DFT results

Within PBEsol ΔSCF on r²SCAN+rVV10 geometries, a Cl atom (in Cl5Si2; bonded to Si; Cl-Si 2.04 Å; one of 2 alike) of the adsorbed product of the step O-H* + Si2Cl6 → O-Si(SiCl3)Cl2* + HCl (SiCl3 = trichlorosilyl) on hydroxylated m-HfO<sub>2</sub>(001) slab with 7.6 bridge-bonded OH per nm² of surface (coverage = 0.95/nm2) (remark: not checked against measurements; the product may have lower forms) is found to have a Cl 2p3/2 binding energy minus that of Cl bonded to Si in gaseous Si<sub>2</sub>Cl<sub>6</sub> of -1.88 eV.

Within HSE06 ΔSCF on r²SCAN+rVV10 geometries, a Cl atom (bonded to Al; accepting 2 H bonds from O) of intact adsorbed AlEt2Cl on (101) face of alpha-cristobalite SiO<sub>2</sub> carrying 4.9 hydroxyls per square nanometre as single silanols (coverage = 0.61/nm2) (remark: not checked against measurements) is found to have a core-level Cl 2p3/2 binding-energy shift (relative to Cl bonded to Al in gaseous AlEt2Cl) of -0.66 eV.

Within RPBE ΔSCF on r²SCAN+rVV10 geometries, a Cl atom (bonded to Ta, and to Cu of the surface; one of 4 alike) of intact adsorbed TaCl5 on bare (111)-oriented copper surface (coverage = 1.14/nm2) (remark: not checked against measurements) is found to have a ΔE<sub>B</sub>(Cl 2p3/2) + Φ(adsorbate-free surface), relative to the average over 5 Cl bonded to Ta in gaseous TaCl<sub>5</sub> of -2.49 eV.

A Cl atom (bonded to Ta) of intact adsorbed TaCl5 on distorted cubic TaN(100) without adsorbates (coverage = 0.65/nm2) was studied in RPBE ΔSCF on r²SCAN+rVV10 geometries (remark: not checked against measurements; the thin slab distorts; the surface is metastable, as it has a lower form; the slab is probably too thin, so it may be 0.4 eV off; a charge-transfer final state, so the main line may lie higher), where its ΔE<sub>B</sub>(Cl 2p3/2) + Φ(adsorbate-free surface), relative to the average over 5 Cl bonded to Ta in gaseous TaCl<sub>5</sub> equals -4.85 eV.

A Cl atom (bonded to Ge, and to Si of the surface) of intact adsorbed GeCl4 on clean NiSi(010) (Pnma setting, b the shortest axis) (coverage = 0.89/nm2) was studied in RPBE ΔSCF on r²SCAN+rVV10 geometries (remark: not checked against measurements; the thin slab distorts; the surface is metastable, as it has a lower form; partly dissociated, with a bond stretched by over 18%; at best metastable, as a reacted form is lower), where its Cl 2p3/2 binding energy shift relative to Cl bonded to Ge in gas-phase GeCl<sub>4</sub> (work function of the adsorbate-free surface added) equals -2.78 eV.

A Cl atom (bonded to Si of the surface) of reacted HCl (split into Cl (on Si) and H (on N)) on pristine β-Si<sub>3</sub>N<sub>4</sub>(10-10) (coverage = 0.76/nm2) was studied in HSE06 ΔSCF on r²SCAN+rVV10 geometries (remark: not checked against measurements; other products may be lower), where its Cl 2p3/2 binding energy minus that of Cl bonded to H in gaseous HCl equals -1.94 eV.

Within r²SCAN ΔSCF on r²SCAN+rVV10 geometries, a Cl atom (in Cl4Ta; bonded to Ta; one of 2 alike) of the adsorbed product of the step TaCl5 → TaCl4* + Cl* on bare Pt(111) (coverage 0.94 per nm²) (remark: not checked against measurements; the program warned about the relaxation's electronic state; the product may have lower forms) is found to have a ΔE<sub>B</sub>(Cl 2p3/2) + Φ(adsorbate-free surface), relative to the average over 5 Cl bonded to Ta in gaseous TaCl<sub>5</sub> of -2.21 eV, an initial-state part of the Cl 2p3/2 shift (relative to Cl bonded to Ta in gaseous TaCl5, a mean over 5 such atoms, after adding the adsorbate-free surface's work function) of -0.12 eV and a final-state (screening) part of the Cl 2p3/2 shift (relative to Cl bonded to Ta in gaseous TaCl5, a mean over 5 such atoms, after adding the adsorbate-free surface's work function) of -2.09 eV.

A Cl atom (bonded to Hf, and to 3 Co of the surface; one of 2 alike) of intact adsorbed HfCp2Cl2 on bare (0001)-oriented cobalt surface (coverage = 1.19/nm2) was studied in PBEsol ΔSCF on r²SCAN+rVV10 geometries (remark: not checked against measurements), where its core-level Cl 2p3/2 binding-energy shift (relative to Cl bonded to Hf in gaseous HfCp2Cl2, after adding the adsorbate-free surface's work function) equals 0.27 eV.